According to r²SCAN, a dilute Ti dopant in CaF2-type NiSi2 (remark: it replaces Si) has an E_sol at the solubility limit of 0.93 eV and a solute relaxation volume of 3.9 Å³ per solute atom. According to r²SCAN, a (103) slab of EuPd2P2 (space group I4/mmm, tetragonal) (Pd-terminated, with P beneath) has an E_surf of 0.88 J/m².